Calculated properties

compound, space group, system, method, remark, result
orthorhombic BaZn2O3, Immm, (010) face, r²SCAN, -, surface energy 0.83 J/m²
rhombohedral AgBiP2Se6, R-3, -, r2SCAN+rVV10, -, shear modulus 13 GPa; Young's modulus 33 GPa
cubic Ti3TaC4, Pm-3m, -, r²SCAN, -, bulk modulus 286 GPa
stibnite (antimony trisulfide), -, -, TASK, -, calculated excess of the least direct gap over the band gap in TASK 0.13 eV
Sr2CuO3, Immm, -, HSE06, without scattering by spins, lattice thermal conductivity along a at 300 K by the Boltzmann equation in HSE06 6.93 W/(m K); lattice thermal conductivity along b at 300 K by the Boltzmann equation in HSE06 9.59 W/(m K); lattice thermal conductivity along c at 300 K by the Boltzmann equation in HSE06 8.18 W/(m K); mean lattice thermal conductivity with one isotope of each element at 300 K by the Boltzmann equation in HSE06 8.27 W/(m K); lattice thermal conductivity in its best direction at 300 K by the Boltzmann equation in HSE06 9.59 W/(m K)
orthorhombic dicalcium germanide, -, (001) face, r²SCAN, -, surface energy 0.72 J/m²
filled beta-Mn-type Mo3Pt2N, -, -, r²SCAN, -, bulk modulus 318 GPa
orthorhombic zinc silicon nitride, Pna21, -, "a photodiode's simulation (drift-diffusion, with HSE06's gap and carriers and r2SCAN's spectrum)", "for evenly absorbed light, since the calculation absorbs none", photodiode bandwidth 33.71 GHz; saturation current density 20407.5 A/cm²
ScSi2, Cmmm, -, "r2SCAN, from the optical spectrum", -, plasma energy of the free electrons 3.30 eV
Co2MnSn, Fm-3m, (210) surface, r2SCAN+rVV10, -, work function 4.31 eV
tetragonal LaZrPt, P4/nmm, -, "r2SCAN+D4, from the Fermi surface", -, mean plasma frequency 4.19 eV
orthorhombic La2PdCu3, Fmmm, -, r²SCAN, -, phonon-limited resistivity at 300 K along the best direction in r2SCAN 31.79 μΩ cm; ratio of the highest to the lowest resistivity by direction in r2SCAN 1.50; phonon-limited resistivity at 77 K by Ziman's formula in r2SCAN 7.70 μΩ cm; rise of the phonon-limited resistivity with temperature at 300 K in r2SCAN 0.343 % per K; Drude lifetime of the electrons at 300 K in r2SCAN 7.2 fs; plasma energy in r2SCAN 4.33 eV
cubic monocalcium aluminate, Fd-3m, (311) face, r²SCAN, perhaps lowered by a distortion, surface energy 0.97 J/m²
Bi3In3Se8, R-3m, -, r2SCAN+rVV10, -, width of the hyperbolic range of photon energy 0.00 eV; chroma C* 3; lightness L* 67; redness a* -1; yellowness b* -3; least plasma energy over polarisations 2.17 eV
orthorhombic Ca2CdAs2, Cmc21, "bands: hse06, direction: fastest, kelvin: 300, field: 100, length: 50, height: 0.56", "ensemble Monte Carlo (on r2SCAN's valleys corrected by HSE06, with an input set by hand)", with an input chosen by hand, mean velocity of electrons over their first 50 nm at 100 kV/cm 2.26 10⁷ cm/s; electron mobility along the field by Monte Carlo 590 cm²/(V s)
AgZn2InTe4, I-42m, -, "G0W0@r2SCAN, with spin-orbit coupling where it matters, at 300 K", -, density-of-states mass of the electrons by G0W0 0.10 mₑ